Calculated properties

At the r2SCAN level, the vacancy–hydrogen complex (V_C–Hᵢ) in 3C-SiC (in its lowest form at each charge) (remark: not checked against measurements) shows a relaxation volume ΔV_rel of the 0 charge state of 1.5 Å³, a lowest (most negative or least positive) strain derivative of the formation energy among defect orientations, (001) biaxial tension, q = 0 of -98 meV/%, a largest (most positive or least negative) strain derivative of the formation energy among defect orientations, (001) biaxial tension, q = 0 of 107 meV/%, a minimum ∂E_form/∂ε over orientations, uniaxial tension along [110] with lateral relaxation, charge state 0 of -52 meV/% and a strain derivative of the defect formation energy for uniaxial stress along [110] (tensile strain positive), charge state 0, maximum over defect orientations of 142 meV/%.
At the HSE06 level, a palladium-for-hafnium substitution (Pd_Hf) in m-HfO₂ (in its lowest form at each charge) (remark: not checked against measurements) shows a relaxation volume at charge -2, Fermi level at the top of the valence band of 5.4 Å³, a relaxation volume ΔV_rel of the -2 charge state, Fermi energy at the conduction band edge of 5.2 Å³, a slope of defect formation energy vs. (001) biaxial tensile strain, charge state -2, Fermi level at VBM of -209 meV/% and a ∂E_form/∂ε for [100] uniaxial loading with free lateral relaxation, tensile strain positive, charge -2, Fermi energy at the VBM of -81 meV/%.
At the r2SCAN level, the carbon–hydrogen complex (Cᵢ–Hᵢ) in c-Si (in its lowest form at each charge) shows a relaxation volume at charge -1, Fermi level at the top of the valence band of 6.2 Å³, a relaxation volume ΔV_rel of the -1 charge state, Fermi energy at the conduction band edge of 9.0 Å³, a (dE_f/dε_∥)_min over orientations, (001) biaxial strain, tension positive, q = -1, E_F = E_VBM of -139 meV/%, a max. slope of formation energy vs. (001) biaxial tensile strain across orientational variants of the defect, q = -1, E_F = VBM of 128 meV/%, a dE_f/dε for uniaxial stress ∥ [110] (ε > 0 in tension, q = -1, E_F = E_VBM, min. over orientations) of -74 meV/% and a max. dE_f/dε over orientations (uniaxial stress ∥ [110], tensile ε > 0, q = -1, E_F = E_VBM) of 105 meV/%.